- Ni6Zn5Al intermetallic [No. 10]: r²SCAN r2SCAN square-wire resistivity ρ (w = 8 nm, T = 300 K, any SOC correction included) 15.2 μΩ·cm, Drude relaxation time at room temperature (r2SCAN, with any spin-orbit correction) 28.4 fs, Ziman resistivity ρe-ph at T = 77 K (r²SCAN plus SOC correction, if any) 0.65 μΩ·cm, r²SCAN intraband plasma frequency with spin-orbit coupling correction, if any 6.21 eV, temperature coefficient of the phonon-limited resistivity at room temperature (r2SCAN, with any spin-orbit correction) 0.367 % per K, resistivity anisotropy ρ_max/ρ_min (r2SCAN, with any spin-orbit correction) 2.01
- Li2ZnSi (lithium zinc silicide) [No. 194]: r²SCAN r2SCAN square-wire resistivity ρ (w = 8 nm, T = 300 K, any SOC correction included) 42.0 μΩ·cm, Drude relaxation time at room temperature (r2SCAN, with any spin-orbit correction) 28.0 fs, Ziman resistivity ρe-ph at T = 77 K (r²SCAN plus SOC correction, if any) 2.03 μΩ·cm, r²SCAN intraband plasma frequency with spin-orbit coupling correction, if any 2.96 eV, temperature coefficient of the phonon-limited resistivity at room temperature (r2SCAN, with any spin-orbit correction) 0.406 % per K, resistivity anisotropy ρ_max/ρ_min 4.71
- Ti3MoAl2 [P-3m1]: r²SCAN r2SCAN square-wire resistivity ρ (w = 8 nm, T = 300 K, any SOC correction included) 106.3 μΩ·cm, Drude relaxation time at room temperature (r2SCAN, with any spin-orbit correction) 32.1 fs, Ziman resistivity ρe-ph at T = 77 K (r²SCAN plus SOC correction, if any) 6.93 μΩ·cm, r²SCAN intraband plasma frequency with spin-orbit coupling correction, if any 1.59 eV, temperature coefficient of the phonon-limited resistivity at room temperature (r2SCAN, with any spin-orbit correction) 0.385 % per K, resistivity anisotropy ρ_max/ρ_min (r2SCAN, with any spin-orbit correction) 1.15
- La3YO (lanthanum yttrium oxide) [No. 221]: r²SCAN r2SCAN square-wire resistivity ρ (w = 8 nm, T = 300 K, any SOC correction included) 56.0 μΩ·cm, Drude relaxation time at room temperature (r2SCAN, with any spin-orbit correction) 8.0 fs, Ziman resistivity ρe-ph at T = 77 K (r²SCAN plus SOC correction, if any) 7.81 μΩ·cm, r²SCAN intraband plasma frequency with spin-orbit coupling correction, if any 4.02 eV, temperature coefficient of the phonon-limited resistivity at room temperature (r2SCAN, with any spin-orbit correction) 0.346 % per K, resistivity anisotropy ρ_max/ρ_min (r2SCAN, with any spin-orbit correction) 1.00
- TcRh [P-6m2]: r²SCAN r2SCAN square-wire resistivity ρ (w = 8 nm, T = 300 K, any SOC correction included) 14.7 μΩ·cm, Drude relaxation time at room temperature (r2SCAN, with any spin-orbit correction) 8.2 fs, Ziman resistivity ρe-ph at T = 77 K (r²SCAN plus SOC correction, if any) 1.19 μΩ·cm, r²SCAN intraband plasma frequency with spin-orbit coupling correction, if any 7.79 eV, temperature coefficient of the phonon-limited resistivity at room temperature (r2SCAN, with any spin-orbit correction) 0.375 % per K, resistivity anisotropy ρ_max/ρ_min 1.13
- Al2Ti5N3 [R-3m]: r²SCAN r2SCAN square-wire resistivity ρ (w = 8 nm, T = 300 K, any SOC correction included) 51.7 μΩ·cm, Drude relaxation time at room temperature (r2SCAN, with any spin-orbit correction) 13.3 fs, Ziman resistivity ρe-ph at T = 77 K (r²SCAN plus SOC correction, if any) 2.35 μΩ·cm, r²SCAN intraband plasma frequency with spin-orbit coupling correction, if any 2.93 eV, temperature coefficient of resistivity (TCR) due to electron-phonon scattering at room temperature 0.467 % per K, resistivity anisotropy ρ_max/ρ_min (r2SCAN, with any spin-orbit correction) 2.04
- LiCu2Ga4 [P4/mmm]: r²SCAN r2SCAN square-wire resistivity ρ (w = 8 nm, T = 300 K, any SOC correction included) 18.5 μΩ·cm, Drude relaxation time at room temperature (r2SCAN, with any spin-orbit correction) 10.1 fs, ρph(77 K) from Ziman's resistivity formula 1.49 μΩ·cm, r²SCAN intraband plasma frequency with spin-orbit coupling correction, if any 7.75 eV, temperature coefficient of the phonon-limited resistivity at room temperature (r2SCAN, with any spin-orbit correction) 0.354 % per K, resistivity anisotropy ρ_max/ρ_min (r2SCAN, with any spin-orbit correction) 1.40
- Sc3Ni2Si3 (scandium nickel silicide) [No. 63]: r²SCAN r2SCAN square-wire resistivity ρ (w = 8 nm, T = 300 K, any SOC correction included) 55.2 μΩ·cm, Drude relaxation time at room temperature (r2SCAN, with any spin-orbit correction) 17.1 fs, Ziman resistivity ρe-ph at T = 77 K (r²SCAN plus SOC correction, if any) 4.98 μΩ·cm, r²SCAN intraband plasma frequency with spin-orbit coupling correction, if any 2.62 eV, temperature coefficient of the phonon-limited resistivity at room temperature (r2SCAN, with any spin-orbit correction) 0.382 % per K, resistivity anisotropy ρ_max/ρ_min (r2SCAN, with any spin-orbit correction) 1.95
- Sc4AsS3 [I4/mmm]: r²SCAN r2SCAN square-wire resistivity ρ (w = 8 nm, T = 300 K, any SOC correction included) 34.8 μΩ·cm, Drude relaxation time at room temperature (r2SCAN, with any spin-orbit correction) 6.4 fs, Ziman resistivity ρe-ph at T = 77 K (r²SCAN plus SOC correction, if any) 3.54 μΩ·cm, Drude plasma frequency calculated with r2SCAN 5.44 eV, temperature coefficient of the phonon-limited resistivity at room temperature (r2SCAN, with any spin-orbit correction) 0.370 % per K, resistivity anisotropy ρ_max/ρ_min (r2SCAN, with any spin-orbit correction) 1.03
- LaNi3Rh2 [Cmmm]: r²SCAN r2SCAN square-wire resistivity ρ (w = 8 nm, T = 300 K, any SOC correction included) 31.5 μΩ·cm, Drude scattering time τ at room temperature 10.5 fs, Ziman resistivity ρe-ph at T = 77 K (r²SCAN plus SOC correction, if any) 4.17 μΩ·cm, Drude plasma frequency calculated with r2SCAN 4.29 eV, temperature coefficient of the phonon-limited resistivity at room temperature (r2SCAN, with any spin-orbit correction) 0.360 % per K, resistivity anisotropy ρ_max/ρ_min (r2SCAN, with any spin-orbit correction) 1.12
- Zr12AgAl3 intermetallic [No. 123]: r²SCAN r2SCAN square-wire resistivity ρ (w = 8 nm, T = 300 K, any SOC correction included) 106.0 μΩ·cm, Drude relaxation time at room temperature (r2SCAN, with any spin-orbit correction) 5.8 fs, ρph(77 K) from Ziman's resistivity formula 16.00 μΩ·cm, r²SCAN intraband plasma frequency with spin-orbit coupling correction, if any 3.06 eV, temperature coefficient of the phonon-limited resistivity at room temperature (r2SCAN, with any spin-orbit correction) 0.354 % per K, resistivity anisotropy ρ_max/ρ_min (r2SCAN, with any spin-orbit correction) 1.08
- RuB [P-6m2]: r²SCAN r2SCAN square-wire resistivity ρ (w = 8 nm, T = 300 K, any SOC correction included) 11.1 μΩ·cm, Drude relaxation time at room temperature (r2SCAN, with any spin-orbit correction) 20.8 fs, Ziman resistivity ρe-ph at T = 77 K (r²SCAN plus SOC correction, if any) 0.42 μΩ·cm, r²SCAN intraband plasma frequency with spin-orbit coupling correction, if any 5.98 eV, temperature coefficient of the phonon-limited resistivity at room temperature (r2SCAN, with any spin-orbit correction) 0.445 % per K, resistivity anisotropy ρ_max/ρ_min 3.69
- SrGa2 (strontium digallide) [No. 191]: r²SCAN r2SCAN square-wire resistivity ρ (w = 8 nm, T = 300 K, any SOC correction included) 39.1 μΩ·cm, Drude relaxation time at room temperature (r2SCAN, with any spin-orbit correction) 11.7 fs, ρph(77 K) from Ziman's resistivity formula 4.95 μΩ·cm, r²SCAN intraband plasma frequency with spin-orbit coupling correction, if any 3.89 eV, temperature coefficient of the phonon-limited resistivity at room temperature (r2SCAN, with any spin-orbit correction) 0.354 % per K, resistivity anisotropy ρ_max/ρ_min (r2SCAN, with any spin-orbit correction) 2.44
- Ba5ScO6 (barium scandium oxide) [No. 12]: r²SCAN r2SCAN square-wire resistivity ρ (w = 8 nm, T = 300 K, any SOC correction included) 94.6 μΩ·cm, Drude scattering time τ at room temperature 11.8 fs, Ziman resistivity ρe-ph at T = 77 K (r²SCAN plus SOC correction, if any) 9.66 μΩ·cm, Drude plasma frequency calculated with r2SCAN 2.50 eV, temperature coefficient of the phonon-limited resistivity at room temperature (r2SCAN, with any spin-orbit correction) 0.377 % per K, resistivity anisotropy ρ_max/ρ_min (r2SCAN, with any spin-orbit correction) 2.54
- Zn2Ti5N3 (zinc titanium nitride) [No. 166]: r²SCAN r2SCAN square-wire resistivity ρ (w = 8 nm, T = 300 K, any SOC correction included) 59.4 μΩ·cm, Drude relaxation time at room temperature (r2SCAN, with any spin-orbit correction) 14.3 fs, Ziman resistivity ρe-ph at T = 77 K (r²SCAN plus SOC correction, if any) 6.21 μΩ·cm, r²SCAN intraband plasma frequency with spin-orbit coupling correction, if any 2.57 eV, temperature coefficient of the phonon-limited resistivity at room temperature (r2SCAN, with any spin-orbit correction) 0.412 % per K, resistivity anisotropy ρ_max/ρ_min 2.95
- LiTiGa6 intermetallic [No. 123]: r²SCAN r2SCAN square-wire resistivity ρ (w = 8 nm, T = 300 K, any SOC correction included) 30.1 μΩ·cm, Drude relaxation time at room temperature (r2SCAN, with any spin-orbit correction) 10.9 fs, ρph(77 K) from Ziman's resistivity formula 3.16 μΩ·cm, r²SCAN intraband plasma frequency with spin-orbit coupling correction, if any 4.63 eV, temperature coefficient of the phonon-limited resistivity at room temperature (r2SCAN, with any spin-orbit correction) 0.364 % per K, resistivity anisotropy ρ_max/ρ_min (r2SCAN, with any spin-orbit correction) 1.58
- ordered Zr0.75Ti0.25N [No. 166]: r²SCAN r2SCAN square-wire resistivity ρ (w = 8 nm, T = 300 K, any SOC correction included) 31.9 μΩ·cm, Drude relaxation time at room temperature (r2SCAN, with any spin-orbit correction) 4.6 fs, ρph(77 K) from Ziman's resistivity formula 2.09 μΩ·cm, r²SCAN intraband plasma frequency with spin-orbit coupling correction, if any 7.03 eV, temperature coefficient of the phonon-limited resistivity at room temperature (r2SCAN, with any spin-orbit correction) 0.419 % per K, resistivity anisotropy ρ_max/ρ_min (r2SCAN, with any spin-orbit correction) 1.06
- Zr3In2Al intermetallic [No. 123]: r²SCAN r2SCAN square-wire resistivity ρ (w = 8 nm, T = 300 K, any SOC correction included) 20.0 μΩ·cm, Drude relaxation time at room temperature (r2SCAN, with any spin-orbit correction) 12.2 fs, Ziman resistivity ρe-ph at T = 77 K (r²SCAN plus SOC correction, if any) 2.95 μΩ·cm, r²SCAN intraband plasma frequency with spin-orbit coupling correction, if any 4.61 eV, temperature coefficient of the phonon-limited resistivity at room temperature (r2SCAN, with any spin-orbit correction) 0.362 % per K, resistivity anisotropy ρ_max/ρ_min (r2SCAN, with any spin-orbit correction) 3.79
- La3CoZn intermetallic [No. 12]: r²SCAN r2SCAN square-wire resistivity ρ (w = 8 nm, T = 300 K, any SOC correction included) 185.2 μΩ·cm, Drude relaxation time at room temperature (r2SCAN, with any spin-orbit correction) 6.0 fs, Ziman resistivity ρe-ph at T = 77 K (r²SCAN plus SOC correction, if any) 39.58 μΩ·cm, r²SCAN intraband plasma frequency with spin-orbit coupling correction, if any 2.14 eV, temperature coefficient of resistivity (TCR) due to electron-phonon scattering at room temperature 0.340 % per K, resistivity anisotropy ρ_max/ρ_min (r2SCAN, with any spin-orbit correction) 1.62
- LaCdAl intermetallic [No. 12]: r²SCAN r2SCAN square-wire resistivity ρ (w = 8 nm, T = 300 K, any SOC correction included) 77.7 μΩ·cm, Drude relaxation time at room temperature (r2SCAN, with any spin-orbit correction) 13.4 fs, Ziman resistivity ρe-ph at T = 77 K (r²SCAN plus SOC correction, if any) 10.94 μΩ·cm, Drude plasma frequency calculated with r2SCAN 2.48 eV, temperature coefficient of the phonon-limited resistivity at room temperature (r2SCAN, with any spin-orbit correction) 0.353 % per K, resistivity anisotropy ρ_max/ρ_min (r2SCAN, with any spin-orbit correction) 1.88
- La3ZnO [Imma]: r²SCAN r2SCAN square-wire resistivity ρ (w = 8 nm, T = 300 K, any SOC correction included) 113.3 μΩ·cm, Drude relaxation time at room temperature (r2SCAN, with any spin-orbit correction) 5.9 fs, Ziman resistivity ρe-ph at T = 77 K (r²SCAN plus SOC correction, if any) 20.66 μΩ·cm, r²SCAN intraband plasma frequency with spin-orbit coupling correction, if any 2.93 eV, temperature coefficient of the phonon-limited resistivity at room temperature (r2SCAN, with any spin-orbit correction) 0.347 % per K, resistivity anisotropy ρ_max/ρ_min (r2SCAN, with any spin-orbit correction) 1.17
- CrB-type NbB [Cmcm], spin-orbit: if heavy: r²SCAN r2SCAN square-wire resistivity ρ (w = 8 nm, T = 300 K, any SOC correction included) 23.8 μΩ·cm
- N2SiTi3 [No. 194]: r²SCAN r2SCAN square-wire resistivity ρ (w = 8 nm, T = 300 K, any SOC correction included) 65.4 μΩ·cm, Drude scattering time τ at room temperature 9.24 fs, Ziman resistivity ρe-ph at T = 77 K (r²SCAN plus SOC correction, if any) 3.96 μΩ·cm, Drude plasma frequency calculated with r2SCAN 3.17 eV, temperature coefficient of the phonon-limited resistivity at room temperature (r2SCAN, with any spin-orbit correction) 0.447 % per K, resistivity anisotropy ρ_max/ρ_min (r2SCAN, with any spin-orbit correction) 1.24
- tetragonal LaC2 [I4/mmm]: r²SCAN r2SCAN square-wire resistivity ρ (w = 8 nm, T = 300 K, any SOC correction included) 21.3 μΩ·cm, Drude relaxation time at room temperature (r2SCAN, with any spin-orbit correction) 9.3 fs, Ziman resistivity ρe-ph at T = 77 K (r²SCAN plus SOC correction, if any) 2.22 μΩ·cm, r²SCAN intraband plasma frequency with spin-orbit coupling correction, if any 5.73 eV, temperature coefficient of the phonon-limited resistivity at room temperature (r2SCAN, with any spin-orbit correction) 0.391 % per K, resistivity anisotropy ρ_max/ρ_min (r2SCAN, with any spin-orbit correction) 1.73
- ScMgMo intermetallic [No. 129]: r²SCAN r2SCAN square-wire resistivity ρ (w = 8 nm, T = 300 K, any SOC correction included) 26.7 μΩ·cm, Drude relaxation time at room temperature (r2SCAN, with any spin-orbit correction) 13.9 fs, Ziman resistivity ρe-ph at T = 77 K (r²SCAN plus SOC correction, if any) 2.70 μΩ·cm, r²SCAN intraband plasma frequency with spin-orbit coupling correction, if any 4.03 eV, temperature coefficient of the phonon-limited resistivity at room temperature (r2SCAN, with any spin-orbit correction) 0.375 % per K, resistivity anisotropy ρ_max/ρ_min (r2SCAN, with any spin-orbit correction) 2.79
- YZr2N3 (yttrium zirconium nitride) [No. 164], spin-orbit: if heavy: r²SCAN r2SCAN square-wire resistivity ρ (w = 8 nm, T = 300 K, any SOC correction included) 29.6 μΩ·cm
- 3R-calcium digermanide: r²SCAN r2SCAN square-wire resistivity ρ (w = 8 nm, T = 300 K, any SOC correction included) 89.6 μΩ·cm, Drude relaxation time at room temperature (r2SCAN, with any spin-orbit correction) 27.2 fs, Ziman resistivity ρe-ph at T = 77 K (r²SCAN plus SOC correction, if any) 8.30 μΩ·cm, r²SCAN intraband plasma frequency with spin-orbit coupling correction, if any 1.86 eV, temperature coefficient of the phonon-limited resistivity at room temperature (r2SCAN, with any spin-orbit correction) 0.361 % per K, resistivity anisotropy ρ_max/ρ_min 1.80
- ZrNbRh6 intermetallic [No. 194]: r²SCAN r2SCAN square-wire resistivity ρ (w = 8 nm, T = 300 K, any SOC correction included) 25.3 μΩ·cm, Drude relaxation time at room temperature (r2SCAN, with any spin-orbit correction) 13.5 fs, ρph(77 K) from Ziman's resistivity formula 2.02 μΩ·cm, r²SCAN intraband plasma frequency with spin-orbit coupling correction, if any 4.91 eV, temperature coefficient of the phonon-limited resistivity at room temperature (r2SCAN, with any spin-orbit correction) 0.368 % per K, resistivity anisotropy ρ_max/ρ_min (r2SCAN, with any spin-orbit correction) 1.06
- Li4CuGa3 intermetallic [No. 115]: r²SCAN r2SCAN square-wire resistivity ρ (w = 8 nm, T = 300 K, any SOC correction included) 22.5 μΩ·cm, Drude relaxation time at room temperature (r2SCAN, with any spin-orbit correction) 13.4 fs, Ziman resistivity ρe-ph at T = 77 K (r²SCAN plus SOC correction, if any) 1.23 μΩ·cm, r²SCAN intraband plasma frequency with spin-orbit coupling correction, if any 6.39 eV, temperature coefficient of the phonon-limited resistivity at room temperature (r2SCAN, with any spin-orbit correction) 0.382 % per K, resistivity anisotropy ρ_max/ρ_min (r2SCAN, with any spin-orbit correction) 1.05
- BNZr4 [No. 74]: r²SCAN r2SCAN square-wire resistivity ρ (w = 8 nm, T = 300 K, any SOC correction included) 56.3 μΩ·cm, Drude relaxation time at room temperature (r2SCAN, with any spin-orbit correction) 21.9 fs, ρph(77 K) from Ziman's resistivity formula 3.81 μΩ·cm, r²SCAN intraband plasma frequency with spin-orbit coupling correction, if any 2.64 eV, temperature coefficient of the phonon-limited resistivity at room temperature (r2SCAN, with any spin-orbit correction) 0.404 % per K, resistivity anisotropy ρ_max/ρ_min (r2SCAN, with any spin-orbit correction) 1.30
- LaZnC [C2/m]: r²SCAN r2SCAN square-wire resistivity ρ (w = 8 nm, T = 300 K, any SOC correction included) 67.9 μΩ·cm, Drude relaxation time at room temperature (r2SCAN, with any spin-orbit correction) 4.7 fs, Ziman resistivity ρe-ph at T = 77 K (r²SCAN plus SOC correction, if any) 13.35 μΩ·cm, r²SCAN intraband plasma frequency with spin-orbit coupling correction, if any 3.69 eV, temperature coefficient of resistivity (TCR) due to electron-phonon scattering at room temperature 0.366 % per K, resistivity anisotropy ρ_max/ρ_min (r2SCAN, with any spin-orbit correction) 3.04
- K2Mg2Cd15 intermetallic [No. 166]: r²SCAN r2SCAN square-wire resistivity ρ (w = 8 nm, T = 300 K, any SOC correction included) 52.4 μΩ·cm, Drude relaxation time at room temperature (r2SCAN, with any spin-orbit correction) 6.6 fs, Ziman resistivity ρe-ph at T = 77 K (r²SCAN plus SOC correction, if any) 7.83 μΩ·cm, r²SCAN intraband plasma frequency with spin-orbit coupling correction, if any 4.60 eV, temperature coefficient of the phonon-limited resistivity at room temperature (r2SCAN, with any spin-orbit correction) 0.341 % per K, resistivity anisotropy ρ_max/ρ_min (r2SCAN, with any spin-orbit correction) 1.13